[PBE] monoclinic ordered Sc0.8Al0.2N [#12], +3% biaxial strain parallel to (010) (remark: doubtful: the gap is so narrow that the bands may be inverted): hole mass (harmonic mean over directions) = 0.434 m_e